Computed values

At the HISS level, a Si dangling bond (backed by three Si) with added O near the interface of SiO2 on Si0.75Ge0.25(001) strained to Si (z = 0.8 Å into Si0.75Ge0.25, with z = 0 at interface 2) (remark: one site in one model; shallow levels aren't counted; a lower structure may be missing; the passivant also bonds to other atoms) shows a defect charge q stable over the whole Si0.75Ge0.25 bandgap of -1 e.